DFT results

phonons alone in PBEsol, at 300 K predicts that LuRhAl5 [P4/mmm] has an electronic mean free path ℓ at T = 300 K of 14.0 nm.
r2SCAN+rVV10 gives SnCl3 [R-3] a formation energy of -1.18 eV atom⁻¹.
DD-r2SCANH with spin-orbit coupling gives SrLa2O4 [Pnma] a difference between the lowest direct and fundamental band gaps (E_dir − E_g) in DD-r2SCANH of 0.09 eV.
r2SCAN+rVV10 predicts that CaZn [Cmcm] has a formation energy of -0.23 eV atom⁻¹.